r²SCAN run on cubic scandium copper oxide ScCu6O8 (No. 225), neutral Sc_i center, 30 atoms per supercell finished: near-Fermi-level density of states (DOS, window half-width ≈ 0.4 eV) = 0.423 states/eV per atom